* VSe2 [P63/mmc], neutral V vacancy (site 1 of 2), 36-atom cell, V-rich: r2SCAN+D3(BJ)-ATM (remark: doubtful: it includes the strain energy of another functional's geometry) defect formation energy 4.45 eV
* ZnCu₁₄Au [No. 38], neutral C at an interstitial site, 48-atom cell, from the pure elements: HSE06 (remark: doubtful: it includes the strain energy of another functional's geometry) defect formation energy 3.06 eV
* PtFeSc₂ [No. 225], neutral O at an interstitial site, 32-atom cell, from the pure elements: PBEsol (remark: doubtful) defect formation energy -3.51 eV
* GdCo4B [P6/mmm], neutral Gd vacancy (20-fold site), 36-atom cell, from the pure elements: MACE-MPA-0 (machine-learned potential) defect formation energy 3.10 eV
* Zr₈C₄O [No. 115], neutral C monovacancy (site 1 of 3), 26-atom cell, from the pure elements: SevenNet-l3i5 (machine-learned potential) defect formation energy 2.20 eV
* AlInIr₆ [No. 123], neutral Ir-on-Al antisite, 32-atom cell, from the pure elements: PBEsol defect formation energy 0.60 eV
* Ga₂FeZr₆ [No. 189], neutral Ga monovacancy, 27-atom cell, from the pure elements: PBEsol defect formation energy 3.07 eV
* AlCoRuNb [No. 99], neutral Al-on-Nb antisite (next to 1 Al, 8 Co and 5 Nb), 48-atom cell, from the pure elements: r2SCAN+rVV10 (remark: not the ground state; doubtful: it includes the strain energy of another functional's geometry) defect formation energy -0.71 eV
* NiRh₇ [No. 225], neutral Ni monovacancy, 32-atom cell, Ni-rich: r2SCAN defect formation energy 1.72 eV
* NiMoB₂ [No. 62], neutral Ni monovacancy, 32-atom cell, from the pure elements: PBEsol defect formation energy 1.79 eV
* Zn₂Cd₃MgO₆ [No. 6], neutral O monovacancy (site 3 of 6), 24-atom cell, from the pure elements: r2SCAN defect formation energy 2.83 eV
* Mg₂EuSb₂ [No. 164], neutral Mg monovacancy, 30-atom cell, from the pure elements: HSE06 (remark: doubtful: it includes the strain energy of another functional's geometry) defect formation energy 2.95 eV
* ScZrSnC [P-3m1], neutral Sn vacancy, 32-atom cell, from the pure elements: LDA (remark: doubtful: it includes the strain energy of another functional's geometry) defect formation energy 2.40 eV
* Zr₃Hf₂N₄ [No. 164], neutral Zr monovacancy (3-fold site), 36-atom cell, from the pure elements: PBEsol defect formation energy 3.46 eV
* VKS₂O₈ [No. 12], neutral H at an interstitial site, 36-atom cell, from the pure elements: r2SCAN+rVV10 defect formation energy 0.81 eV
* Ca5Ir2Bi [Fmmm], neutral Ir-on-Ca antisite (14-fold site), 32-atom cell, from the pure elements: MACE-MPA-0 (machine-learned potential) defect formation energy 1.21 eV
* Al₄Au₃MgSr₂ [No. 115], neutral Au-on-Al antisite (site 2 of 3), 30-atom cell, from the pure elements: PBEsol defect formation energy 0.58 eV
* Al₂Ga₄InAs₇ [No. 160], neutral As monovacancy (site 2 of 7), 42-atom cell, from the pure elements: r2SCAN defect formation energy 4.43 eV
* MoTaS₄ [No. 160], neutral H at an interstitial site, 24-atom cell, from the pure elements: r2SCAN+D3(BJ) defect formation energy -0.51 eV
* Mo₂Ta [No. 139], neutral Ta-on-Mo antisite, 27-atom cell, Ta-rich: PBEsol defect formation energy -0.19 eV
* AuAsS₄ [No. 2], neutral Au-on-S antisite (site 3 of 4), 36-atom cell, from the pure elements: PBEsol (remark: doubtful: it includes the strain energy of another functional's geometry) defect formation energy 1.16 eV
* Mo₂W₂GeSi₇ [No. 99], neutral Mo monovacancy (next to 10 Si), 48-atom cell, from the pure elements: SOGGA (remark: doubtful: it includes the strain energy of another functional's geometry) defect formation energy 4.37 eV
* CoRuMo₂Ta₄ [No. 166], neutral Mo-on-Ta antisite (next to 3 Co, 4 Mo and 1 Ru), 32-atom cell, from the pure elements: SOGGA (remark: doubtful: it includes the strain energy of another functional's geometry) defect formation energy 0.79 eV
* CsInVCl6 [P312], neutral Cl vacancy, 27-atom cell, from the pure elements: SevenNet-0 (machine-learned potential) (remark: not the ground state) defect formation energy 2.15 eV
* Al₄AsSb₃ [No. 121], neutral native As interstitial, 32-atom cell, from the pure elements: rev-vdW-DF2 (remark: doubtful: it includes the strain energy of another functional's geometry) defect formation energy 2.51 eV
* Ni₄ScMg [No. 216], neutral Mg-on-Ni antisite, 24-atom cell, from the pure elements: SCAN+rVV10 (remark: doubtful: it includes the strain energy of another functional's geometry) defect formation energy 0.90 eV
* K₂B₂S₇ [No. 2], neutral K monovacancy, 44-atom cell, from the pure elements: HSE06 (remark: doubtful: it includes the strain energy of another functional's geometry) defect formation energy 4.00 eV
* Al₃Ag₇ [No. 1], neutral Ag monovacancy (site 5 of 7), 30-atom cell, Al-rich: SCAN+rVV10 (remark: doubtful: it includes the strain energy of another functional's geometry) defect formation energy 0.88 eV
* Nb₂TiZnO₈ [No. 3], neutral Ti-on-Nb antisite (6-fold site), 24-atom cell, from the pure elements: MACE-MPA-0+D3(BJ) (machine-learned potential) defect formation energy 0.22 eV
* Sc₃PTe [No. 2], neutral Sc monovacancy (site 3 of 3), 30-atom cell, from the pure elements: PBEsol defect formation energy 1.45 eV
* AlGa₃N₂P₂ [No. 38], neutral P-on-Al antisite, 32-atom cell, from the pure elements: optB86b-vdW (remark: doubtful: it includes the strain energy of another functional's geometry) defect formation energy 2.65 eV
* SnLaMg [No. 129], neutral C at an interstitial site, 24-atom cell, from the pure elements: mBEEF (remark: doubtful: it includes the strain energy of another functional's geometry) defect formation energy 0.91 eV